PBEsol on r²SCAN geometries run on hexagonal tantalum diboride (P6/mmm, no. 191), Zr diffusing by the vacancy mechanism, on the Ta sublattice, in a pair with one Ta vacancy (remark: the same calculation in r2SCAN missed its lab check) finished: diffusion activation energy at constant vacancy concentration = 6.54 eV
HSE06 run on α-Al2O3 (R-3c), Ge on Al's site next to Ge on Al's site, in its lowest form at each charge (remark: the pair may not be bound; not checked against measurements) finished: algebraically smallest eigenvalue of Pij, the elastic dipole tensor, in the -2 charge state with EF at the valence-band edge (positive if the crystal expands) = 16.7 eV, intermediate principal value of the elastic dipole tensor (positive = expansive) for charge state -2, Fermi level at the VBM = 51.1 eV, highest principal component of the elastic dipole tensor, P_max (charge state -2, Fermi level at the valence band maximum, positive for expansion of the host) = 54.9 eV
rev-vdW-DF2 run on surface reaction Al(CH3CH(CH2)CH3)2Cl(ads) → Al(CH3CH(CH2)CH3)Cl(ads) + CH3CH(CH2)CH3(ads) on Ni2Al3(10-11) with Al termination (remark: this method puts whole depositions too far uphill) finished: energy change of the surface reaction, each species adsorbed on its own = -0.36 eV
HSE06 run on near-interfacial silicon vacancy in a SiO2/Si0.75Ge0.25 heterostructure ((110) orientation, Si0.75Ge0.25 strained in plane to match silicon), 6.7 Å into Si0.75Ge0.25 from interface no. 1, site having 2 Ge and 2 Si atoms as bonding partners (remark: one site in one model; this method missed its lab check) finished: vertical charge transition level above the Si0.75Ge0.25 VBM (charge -1 → -2) = 1.06 eV, energy gained by relaxing the defect in charge state -2 from the geometry of charge state -1 = 0.25 eV, vertical charge transition level above the Si0.75Ge0.25 VBM (charge -2 → -1) = 0.54 eV, energy gained by relaxing the defect in charge state -1 from the geometry of charge state -2 = 0.28 eV, configuration coordinate displacement ΔQ for the -1/-2 transition = 5.6 amu^½ Å